First-principles data

Compound & Symmetry & Theory & ΔE_f [eV/atom] \\
\hline
Mn₆CoRh & P4/mmm & DFT (r2SCAN) & -0.20 \\
YbTaF7 & P21/m & DFT (r2SCAN) & -3.74 \\
PdBiAs & P2₁3 & DFT (r2SCAN) & -0.24 \\
Cs₃NaIrO₆ & R3̄c & DFT (r2SCAN) & -1.28 \\
Cs₄ZnSb₂ & R3̄m & r2SCAN+rVV10 & -0.59 \\
AcCu2GeSi & I4mm & DFT (r2SCAN) & -0.53 \\
Ca2ZrIr4Ga3 & P-4m2 & DFT (r2SCAN) & -0.70 \\
Y₈SiTe₄S₃ & R3̄m & r2SCAN+rVV10 & -1.81 \\
NbP2S8 & P-4n2 & DFT (r2SCAN) & -0.54 \\
LaMgN₃ & P1̄ & DFT (r2SCAN) & -0.83 \\
Co₇As₄ & Amm2 & DFT (r2SCAN) & 0.00 \\
ordered Hf₀.₅Zr₀.₅Cr₂ & F222 & DFT (r2SCAN) & 0.10 \\